DFT results

Within r2SCAN, rhombohedral LaOF in R-3m is found to have a dE_g/dP of 9.7 meV/GPa, a theoretical derivative of the band gap with respect to ln V of -1.16 eV, a theoretical volume deformation potential of the minimum direct band gap of -1.16 eV and a K of 119 GPa.

monoclinic Ca2CoF6 in P21/c, no. 14 was studied in r2SCAN+U, where its dE_g/dP equals -22.5 meV/GPa, its theoretical derivative of the band gap with respect to ln V equals 0.76 eV, its theoretical volume deformation potential of the minimum direct band gap equals 0.76 eV, its logarithmic volume derivative of the magnetic moment equals -0.02 and its K equals 33.8 GPa.

Within r2SCAN+U, double perovskite Lu2NiMnO6 is found to have a dE_g/dP of 7.3 meV/GPa, a theoretical derivative of the band gap with respect to ln V of -1.46 eV, a logarithmic volume derivative of the magnetic moment of 0.23 and a K of 200 GPa.

monoclinic titanium(IV) fluoride in P21/c, no. 14 was studied in r2SCAN+rVV10, where its dE_g/dP equals -21.7 meV/GPa, its theoretical derivative of the band gap with respect to ln V equals 0.53 eV, its theoretical volume deformation potential of the minimum direct band gap equals 0.63 eV and its K equals 24.5 GPa.

C6H8N2O2 in P21/c was studied in r2SCAN+rVV10, where its dE_g/dP equals -79.3 meV/GPa, its theoretical derivative of the band gap with respect to ln V equals 1.23 eV, its theoretical volume deformation potential of the minimum direct band gap equals 1.01 eV and its K equals 15.5 GPa.

cubic Zr3Pd3Sb4 in I-43d, no. 220 was studied in r2SCAN, where its dE_g/dP equals -1.4 meV/GPa, its theoretical derivative of the band gap with respect to ln V equals 0.17 eV, its theoretical volume deformation potential of the minimum direct band gap equals -1.00 eV and its K equals 123 GPa.

Within r2SCAN, monoclinic Sr2La3PaN6 in C2/m, no. 12 is found to have a dE_g/dP of -37.6 meV/GPa, a theoretical derivative of the band gap with respect to ln V of 4.19 eV, a theoretical volume deformation potential of the minimum direct band gap of 4.19 eV and a K of 111 GPa.

triclinic ZnInGaTeS3 in P1, no. 1 was studied in r2SCAN+rVV10, where its dE_g/dP equals 62.1 meV/GPa, its theoretical derivative of the band gap with respect to ln V equals -2.68 eV, its theoretical volume deformation potential of the minimum direct band gap equals -2.68 eV and its K equals 43.1 GPa.

Within r2SCAN+rVV10, triclinic C12H8Cl2CoN4S2 in P-1, no. 2 is found to have a dE_g/dP of -84.1 meV/GPa, a theoretical derivative of the band gap with respect to ln V of 1.15 eV, a theoretical volume deformation potential of the minimum direct band gap of 1.03 eV, a logarithmic volume derivative of the magnetic moment of 0.05 and a K of 13.7 GPa.

Within r2SCAN+rVV10, orthorhombic BiMnSe2Br in Pnma, no. 62 is found to have a dE_g/dP of 5.7 meV/GPa, a theoretical derivative of the band gap with respect to ln V of -0.23 eV, a logarithmic volume derivative of the magnetic moment of 0.12 and a K of 40.2 GPa.

monoclinic TlOsBr6 in C2/c, no. 15 was studied in r2SCAN+rVV10, where its dE_g/dP equals -173 meV/GPa, its theoretical derivative of the band gap with respect to ln V equals 2.42 eV, its theoretical volume deformation potential of the minimum direct band gap equals 2.42 eV, its logarithmic volume derivative of the magnetic moment equals 0.49 and its K equals 14.0 GPa.

Within r2SCAN+rVV10, monoclinic Ba4Bi2P in C2/m, no. 12 is found to have a dE_g/dP of -60.2 meV/GPa, a theoretical derivative of the band gap with respect to ln V of 1.49 eV, a theoretical volume deformation potential of the minimum direct band gap of 1.28 eV, a logarithmic volume derivative of the magnetic moment of 1.60 and a K of 24.7 GPa.

Within r2SCAN, triclinic Sr6Nb2O11 in P1, no. 1 is found to have a dE_g/dP of 15.3 meV/GPa, a theoretical derivative of the band gap with respect to ln V of -1.51 eV, a theoretical volume deformation potential of the minimum direct band gap of -1.53 eV and a K of 98.3 GPa.

Within r2SCAN+rVV10, monoclinic KAl2Br7 in P21/c, no. 14 is found to have a dE_g/dP of -23.5 meV/GPa, a theoretical derivative of the band gap with respect to ln V of 0.24 eV, a theoretical volume deformation potential of the minimum direct band gap of 0.24 eV and a K of 10.4 GPa.

Within r2SCAN+rVV10, BiAsS3 in Pnma is found to have a dE_g/dP of -82.0 meV/GPa, a theoretical derivative of the band gap with respect to ln V of 1.98 eV, a theoretical volume deformation potential of the minimum direct band gap of 1.26 eV and a K of 24.1 GPa.

Ba5V3O12Cl in P63/m was studied in r2SCAN, where its dE_g/dP equals 6.9 meV/GPa, its theoretical derivative of the band gap with respect to ln V equals -0.42 eV, its theoretical volume deformation potential of the minimum direct band gap equals -0.67 eV and its K equals 60.3 GPa.